Calculated properties

Compound	Case	Method	Remark	Result
(31-40) 180° domain wall in wurtzite CdSe	IDB*-type boundary kinked every 3½ cells, advancing by displacement of its kinks, biaxially strained by +3% in the plane normal to the polar axis	r2SCAN+rVV10	-	mean bond length of Cd (inside a domain) 2.673 Å; mean bond length of Cd (at the wall) 2.679 Å; mean bond length of Cd (at the moving wall's transition state) 2.689 Å
low-density a-InGaZnO4 (ρ = 5.53 g/cm³)	In atom (bonded to 4 O; to 5 O without the defect; 2.79 Å from the defect) at an O vacancy holding two H (charge 0; as two H on metals; the missing O was bonded to 3 In and 1 Ga; nearest metals Ga at 1.9 Å, In at 2.3 Å, In at 2.4 Å, In at 2.8 Å and In at 3.6 Å)	DFT-r2SCAN	not checked against measurements; a learned potential made the glass; includes a lasting rearrangement of the glass; with the core hole its sign may differ	initial-state In 1s binding-energy shift (relative to its element's mean in the defect-free film) 0.22 eV; initial-state In 1s binding-energy shift (relative to the same atom without the defect) 0.10 eV